Formula  Symmetry  System  Method  Result
2H-MoS2  P63/mmc  Sb on S's site  r2SCAN+rVV10  Bader charge of the Sb atom in charge state -1 0.14 e
Si2ON2  Cmc21  Sb on Si's site  DFT-r2SCAN  Bader charge of the Sb atom in charge state +1 2.72 e; Bader charge of the Sb atom in charge state -1 1.82 e; Bader charge of the Sb atom in charge state -3 1.13 e; Bader charge of the Sb atom in charge state -4 0.65 e
tetragonal zirconium dioxide  -  Sb dopant on a Zr site (Sb_Zr)  DFT-r2SCAN  Bader charge of the Sb atom in charge state +1 3.06 e; Bader charge of the Sb atom in charge state -1 2.10 e
GaAs(110) clean surface  -  neutral Sb atom on As's site, slab model with a 1.35 nm² lateral cell  r2SCAN+rVV10  Bader charge of the Sb atom (in the top atomic layer) -0.28 e; Bader charge of the Sb atom (in the second atomic layer) -0.40 e; Bader charge of the Sb atom (in the third atomic layer) -0.43 e; Bader charge of the Sb atom (in the fourth atomic layer) -0.41 e; Bader charge of the Sb atom (in the sixth atomic layer) -0.42 e
cubic STO  -  Sb dopant on a Ti site (Sb_Ti)  DFT-r2SCAN  Bader charge of the Sb atom in charge state +1 3.14 e
Aurivillius-phase strontium bismuth tantalate  No. 36  Sb dopant on a Sr site (Sb_Sr)  DFT-r2SCAN  Bader charge of the Sb atom in charge state +3 2.94 e; Bader charge of the Sb atom in charge state +1 2.00 e
zinc selenide (ZnSe)  -  Sb dopant on a Zn site (Sb_Zn)  DFT-r2SCAN  Bader charge of the Sb atom in charge state +2 1.07 e; Bader charge of the Sb atom in charge state +1 1.01 e; Bader charge of the Sb atom in charge state 0 0.69 e; Bader charge of the Sb atom in charge state -1 0.43 e
YAG (YAG)  No. 230  Sb dopant on an Y site (Sb_Y)  DFT-r2SCAN  Bader charge of the Sb atom in charge state +2 2.91 e; Bader charge of the Sb atom in charge state +1 2.38 e; Bader charge of the Sb atom in charge state 0 1.97 e
zinc-blende GaP  F-43m  Sb on Ga's site  DFT-r2SCAN  Bader charge of the Sb atom in charge state +2 0.87 e; Bader charge of the Sb atom in charge state +1 0.80 e; Bader charge of the Sb atom in charge state 0 0.75 e; Bader charge of the Sb atom in charge state -1 0.53 e
zirconium silicate (ZrSiO4)  No. 141  Sb dopant on a Zr site (Sb_Zr)  DFT-r2SCAN  Bader charge of the Sb atom in charge state +1 3.15 e; Bader charge of the Sb atom in charge state -1 2.17 e
tetragonal PbTiO3  P4mm  Sb on Pb's site  DFT-r2SCAN  Bader charge of the Sb atom in charge state +3 2.97 e; Bader charge of the Sb atom in charge state +1 2.00 e